First-principles data

HSEsol predicts that SeSn₂ in P6₃/mmc has a calculated energy band gap of 0.00 eV. HSE06 predicts that Ca2Al2SiGeO8F2 in C2 has a calculated energy band gap of 6.61 eV.